First-principles data

1. CoNaS₂ (space group P-1): DFT-r2SCAN largest atomic moment 2.19 μB, magnetisation 0.00 T, lead of parallel spins over the best other order -93 meV per magnetic atom
2. Na2Cu2ZnTe3 (space group P63mc): DFT-r2SCAN volume 25.1 Å³/atom